DFT results

CuLuO₃ (C2/m, No. 12) was studied in r2SCAN+U (remark: the magnetic order is undecided), where its net moment equals 0.09 μB per atom.